When Ni3Y2S2 (space group R-3m) (on the lattice of Ni3In2S2) is calculated with PBE, the electronic density of states near the Fermi level (within about 0.2 eV) is 0.433 states/eV per atom.
We ran r2SCAN on AlB2-type B2Mo (at a pressure of 20 GPa) and found that its electronic density of states near the Fermi level (within about 0.2 eV) is 0.438 states/eV per atom and its Fermi velocity averaged over the Fermi surface is 7.201 10⁵ m/s.